tetragonal YPtAu$_{2}$ in #139 by MACE-MPA-0 (machine-learned potential) → heat of formation -0.78 eV per atom
trigonal Hf$_{3}$TiC$_{2}$Si$_{2}$ in #156 by HSE06 hybrid DFT (remark: doubtful: it includes the strain energy of another functional's geometry) → heat of formation -0.85 eV per atom
cubic NaPd$_{2}$H in #227 by MACE-MPA-0 (machine-learned potential) → heat of formation -0.22 eV per atom
monoclinic HfTi$_{2}$S$_{6}$ in #12 by rVV10 → heat of formation -1.51 eV per atom